Q: What does DFT-PBEsol give for a two-dimensional structure of PtSSe (both in-plane lattice constants changed by +3%)?
A: The energy relative to the unstrained cell is 21.60 meV/atom and the mean in-plane stress, positive in tension is 2.897 N/m.

Task: estimate the PET-OMAD-S (machine-learned potential) result for Cd4S3Se [P-43m] (+2% uniaxial strain along [110], other dimensions held).
Answer: energy relative to the unstrained cell 2.657 meV/atom and uniaxial stress, positive in tension 1.651 GPa

Task: estimate the PET-MAD-S 1.6 (machine-learned potential) result for ZrHfSi2O8 [I-4] (-1% [001] uniaxial strain).
Answer: energy relative to the unstrained cell 0.836 meV/atom and uniaxial stress, positive in tension -2.808 GPa

Q: What does rev-vdW-DF2 give for ZrHf4Se10 [P-3m1] (-0.8% equibiaxial strain in (0001))?
A: The energy relative to the unstrained cell is 1.504 meV/atom and the mean in-plane stress, positive in tension is -1.118 GPa.

Task: estimate the GFN1-xTB (tight binding) result for SnGe3 [R3m] (-1% [11-20] uniaxial strain).
Answer: energy relative to the unstrained cell 0.616 meV/atom and uniaxial stress, positive in tension -0.699 GPa

Task: estimate the Buckingham (force field) result for anatase TiO2 [I41/amd] (+1.6% biaxial strain in the (100) plane).
Answer: energy relative to the unstrained cell 6.720 meV/atom and mean in-plane stress, positive in tension 5.693 GPa

Q: What does PET-MAD-S 1.6 (machine-learned potential) give for C54 titanium disilicide [Fddd] (-1.2% [010] uniaxial strain)?
A: The energy relative to the unstrained cell is 1.687 meV/atom and the uniaxial stress, positive in tension is -3.319 GPa.

Task: estimate the PET-OMat-S (machine-learned potential) result for CdMgS2 [R-3m] (+1.5% biaxial (0001) strain at constant perpendicular cell length).
Answer: energy relative to the unstrained cell 4.381 meV/atom and mean in-plane stress, positive in tension 2.335 GPa

Q: What does EAM (force field) give for Al4NiPt3 [R3] (+3% [11-20] uniaxial strain)?
A: The energy relative to the unstrained cell is -0.768 meV/atom and the uniaxial stress, positive in tension is -0.542 GPa.

Task: estimate the MACE-MPA-0 (machine-learned potential) result for AlGaIn2O6 [P-6m2] (+2.4% equibiaxial strain in (0001)).
Answer: energy relative to the unstrained cell 11.25 meV/atom and mean in-plane stress, positive in tension 6.189 GPa

Task: estimate the DFT-PBE result for TaWGeSi3 [P4mm] (shear strain of +2.25% between the [100] and [001] directions) (remark: doubtful: it includes the strain energy of another functional's geometry).
Answer: energy relative to the unstrained cell 4.645 meV/atom

Q: What does DFT-PBEsol give for 2H-silicon carbide (+2% equibiaxial strain in (11-20))?
A: The energy relative to the unstrained cell is 13.06 meV/atom and the mean in-plane stress, positive in tension is 10.48 GPa.

Q: What does MEAM (force field) give for hcp Mg [P63/mmc] (+1.5% biaxial strain in the (10-10) plane)?
A: The energy relative to the unstrained cell is 2.182 meV/atom and the mean in-plane stress, positive in tension is 0.982 GPa.

Task: estimate the DFT-PBEsol result for SnInAg2 [P4/mmm] (+2% equibiaxial strain in (001)) (remark: doubtful).
Answer: energy relative to the unstrained cell 5.475 meV/atom

Q: What does DFT (LDA) give for ZnMg2O3 [P-3m1] (+2% biaxial (0001) strain at constant perpendicular cell length)?
A: The energy relative to the unstrained cell is 9.445 meV/atom and the mean in-plane stress, positive in tension is 8.326 GPa.

Q: What does MACE-MPA-0 (machine-learned potential) give for LiHS [Pmc21] (-3% uniaxial strain along [010])?
A: The energy relative to the unstrained cell is 1.646 meV/atom and the uniaxial stress, positive in tension is -1.125 GPa.

Task: estimate the DFT-PBE result for niobium phosphide [I41md] (-1.5% equibiaxial strain in (110)).
Answer: energy relative to the unstrained cell 10.27 meV/atom and mean in-plane stress, positive in tension -6.864 GPa

Task: estimate the PET-OMAD-S (machine-learned potential) result for lithium zinc niobate [P4122] (+0.8% [001] uniaxial strain).
Answer: energy relative to the unstrained cell 0.181 meV/atom and uniaxial stress, positive in tension 0.688 GPa

Q: What does EAM (force field) give for fcc cobalt (under uniaxial strain of -1.5% in the [110] direction, other dimensions fixed)?
A: The energy relative to the unstrained cell is 2.742 meV/atom and the uniaxial stress, positive in tension is -5.328 GPa.

Task: estimate the revPBE result for Bi2AlIn [P-4m2] (+2.4% equibiaxial strain in (001)).
Answer: energy relative to the unstrained cell 5.948 meV/atom and mean in-plane stress, positive in tension 1.071 GPa

Task: estimate the PET-OMAD-S+D3(BJ) (machine-learned potential) result for trigonal tellurium (shear strain of +1.5% between the [1-100] and [0001] directions) (remark: doubtful: it relaxed to a cell whose proportions differ from the given one's by over 8%).
Answer: energy relative to the unstrained cell 0.538 meV/atom and shear stress 0.366 GPa

Task: estimate the SevenNet-0 (machine-learned potential) result for Ti6HfN7 [C2/m] (-2.4% [001] uniaxial strain).
Answer: energy relative to the unstrained cell 4.041 meV/atom and uniaxial stress, positive in tension -5.384 GPa

Task: estimate the MACE-MPA-0 (machine-learned potential) result for Ba3SrTa2O9 [P-3m1] (-3% biaxial strain in the (0001) plane).
Answer: energy relative to the unstrained cell 17.87 meV/atom and mean in-plane stress, positive in tension -6.272 GPa

Task: estimate the PET-OMAD-S+D3(BJ) (machine-learned potential) result for Ta2NiS5 [Cmcm] (+1% biaxial strain in the (010) plane, other dimensions held).
Answer: energy relative to the unstrained cell 1.928 meV/atom and mean in-plane stress, positive in tension 1.712 GPa

Q: What does SevenNet-l3i5 (machine-learned potential) give for AlSc5N6 [C2/m] (-2% equibiaxial strain in (001))?
A: The energy relative to the unstrained cell is 12.89 meV/atom and the mean in-plane stress, positive in tension is -9.597 GPa.

Q: What does DFT (r2SCAN) give for Mg6SeTe5 [Cmmm] (+2.4% biaxial (001) strain at constant perpendicular cell length)?
A: The energy relative to the unstrained cell is 10.06 meV/atom and the mean in-plane stress, positive in tension is 2.459 GPa.

Q: What does DFT (LDA) give for SnGeSiN4 [P21/m] (-1% biaxial strain in the (001) plane)?
A: The energy relative to the unstrained cell is 2.483 meV/atom and the mean in-plane stress, positive in tension is -2.966 GPa.

Q: What does PET-OMAD-S (machine-learned potential) give for stannite SnCdCu2Te4 (+2.4% biaxial (001) strain at constant perpendicular cell length)?
A: The energy relative to the unstrained cell is 10.22 meV/atom and the mean in-plane stress, positive in tension is 2.201 GPa.

Q: What does DFT-PBEsol give for rutile magnesium fluoride (-1.2% equibiaxial strain in (001))?
A: The energy relative to the unstrained cell is 2.336 meV/atom and the mean in-plane stress, positive in tension is -2.346 GPa.

Task: estimate the PET-OMat-S (machine-learned potential) result for cubic Laves phase Cr2Nb (+1% equibiaxial strain in (111)).
Answer: energy relative to the unstrained cell 2.256 meV/atom and mean in-plane stress, positive in tension 2.577 GPa

Task: estimate the DFT-PBEsol result for Ti2ZrBa3O9 [P4mm] (+1.2% [100] uniaxial strain).
Answer: energy relative to the unstrained cell 1.274 meV/atom and uniaxial stress, positive in tension 2.769 GPa

Task: estimate the DFT-PBEsol result for Yb2SO [P4/mmm] (-1% equibiaxial strain in (001)) (remark: 4f levels left out).
Answer: energy relative to the unstrained cell 2.803 meV/atom and mean in-plane stress, positive in tension -2.510 GPa